{"compound": "(10-10) 4H-carborundum surface", "system": "hydrogen-terminated film, 5.3 Å thick", "method": "MS2", "E_vac − E_VBM [eV]": 5.40}
{"compound": "WGeSi", "system": "(100) film, with a thickness of about 8 Å", "method": "PBEsol", "density of electronic states g(E) within roughly 0.2 eV on either side of the Fermi level [states/eV per atom]": 0.545}
{"compound": "Cd2Zn3S5", "space_group": "R3m", "system": "(11-20) surface, 5.9 Å film", "method": "PBEsol", "specific surface energy [J/m^2]": 0.45}
{"compound": "Hf3Si3N8", "space_group": "R3, no. 146", "system": "C replacing N (C_N) (next to 3 Si), 1 of 16 replaced", "method": "PBE", "cell parameter a [angstrom]": 9.327, "cell length c [angstrom]": 6.683, "mean dopant–neighbour distance over the 3 closest atoms [angstrom]": 1.909, "relative change in mean atomic volume [%]": 1.225}
{"compound": "FeCoPd", "space_group": "I4mm, no. 107", "method": "PBEsol", "incompressibility [GPa]": 185}
{"compound": "Mg2SnSiN4", "space_group": "I-4", "system": "(100) surface, 7.1 Å film", "method": "PBE", "remark": "doubtful: it includes the strain energy of another functional's geometry", "specific surface energy [J/m^2]": 2.82}
{"compound": "(010) TaVO5 surface", "space_group": "P21/m, no. 11", "system": "slab thickness = 7.4 Å", "method": "rSCAN", "remark": "doubtful: it includes the strain energy of another functional's geometry", "specific surface energy [J/m^2]": 0.63}
{"compound": "TaNbC2", "space_group": "P4/mmm, no. 123", "method": "PBEsol", "remark": "without LO-TO splitting", "highest-frequency Γ mode without LO–TO splitting [1/cm]": 625}
{"compound": "Heusler Co2MnGa", "space_group": "Fm-3m, no. 225", "method": "PET-OMat-S (machine-learned potential)", "volume [Å3/atom]": 11.5}
{"compound": "InGa2As3", "space_group": "Cm, no. 8", "system": "neutral As vacancy (V_As) (next to 1 Ga and 3 In), biaxial ε∥ = +0.8% in (10-10) ({211} in cubic indices), 24 atoms/cell", "method": "PBEsol", "remark": "doubtful", "total magnetization of the cell [μ_B]": 0.218, "maximum local spin moment [μ_B]": 0.017}
{"compound": "InAlO3", "space_group": "R3m", "method": "PBEsol", "remark": "doubtful", "mh* (harmonic average over directions) [m0]": 1.465}
{"compound": "AuCuFe2Bi2", "space_group": "P-4m2", "system": "(001) surface, 7.6 Å film", "method": "PBEsol", "density of electronic states g(E) within roughly 0.2 eV on either side of the Fermi level [states/eV per atom]": 1.084, "spin polarization near the Fermi level [%]": -65.41, "maximum local spin moment [μ_B]": 2.812}
{"compound": "B2 ScRu", "space_group": "Pm-3m", "method": "r²SCAN", "density of electronic states g(E) within roughly 0.4 eV on either side of the Fermi level [states/eV per atom]": 0.818}
{"compound": "(11-20) MgZnO2 surface", "space_group": "P3m1, no. 156", "system": "slab thickness = 4.9 Å", "method": "r²SCAN+rVV10", "computed E_gap [eV]": 2.66, "experimental value": "Mg0.5Zn0.5O (alloy): band gap = 4.5 eV (film, metastable solid solution)"}
{"compound": "HfZrS3Se", "space_group": "Pm", "method": "PET-MAD-S 1.6+D3(BJ) (machine-learned potential)", "min. optical phonon freq. at Γ (imag. as negative) [1/cm]": 66.23}
{"compound": "CoAl6", "system": "(100) film, ~9 Å thick ({310} of the parent cubic lattice), outermost Al replaced by Fe", "method": "PBE", "work function φ [eV]": 4.43}
{"compound": "Na2CaOF2", "space_group": "P4/mmm, no. 123", "system": "neutral Na vacancy (V_Na), 24-atom host supercell", "method": "PBEsol", "maximum local spin moment [μ_B]": 0.163}
{"compound": "LaY2", "space_group": "P-6m2, no. 187", "method": "PBEsol", "cell parameter a [angstrom]": 3.610, "cell length c [angstrom]": 17.22, "volumetric mass density [g/cm³]": 5.412, "mean nearest-neighbour distance [angstrom]": 3.523, "minimum interatomic distance [angstrom]": 3.470}
{"compound": "HfTiO4", "space_group": "P21", "system": "(100) surface, 9.7 Å film", "method": "PBEsol", "mean nearest-neighbour distance [angstrom]": 1.946, "film thickness (nucleus to nucleus) [angstrom]": 9.078, "minimum interatomic distance [angstrom]": 1.780}
{"compound": "Ga3AlAs2P2", "space_group": "P1", "system": "Pb substituting for Ga (site 3 of 3), 1 in 12", "method": "PBEsol", "ΔE_sub [eV]": 2.07}
{"compound": "MgGeN2", "space_group": "R3m", "system": "(11-20) surface, 6.4 Å film", "method": "PBE", "E_vac − E_VBM [eV]": 5.07}
{"compound": "WMoTe4", "space_group": "Pmmn, no. 59", "method": "r²SCAN", "remark": "doubtful", "effective mass of electrons [m0]": 0.48}
{"compound": "Bi2Sb4Se6Te3", "space_group": "C2/m, no. 12", "system": "sheet, 2 monolayers", "method": "PBEsol+D3(BJ)", "E_vac − E_CBM [eV]": 4.58}
{"compound": "WMo", "space_group": "Imma, no. 74", "method": "PBE", "volume [Å3/atom]": 15.9}